crystal; case; functional; remark; solution energy per indium atom from bixbyite In2O3, releasing monoclinic ZrO2 [eV per In]; ΔE_vac(doped) − ΔE_vac(undoped) with ΔE_vac taken as dopant-side face minus far face [eV]
isolated slab with 6 metal-atom layers built from bulk ferroelectric Pca21 ZrO2 in the (100) orientation; polar axis ∥ c, uncapped, 1×2 cell, Zr-site In doping in the first subsurface cation plane, 2 In and 1 O vacancy per 51 Å²; LDA on r²SCAN+rVV10 geometries; not checked against measurements; 0.556; 0.16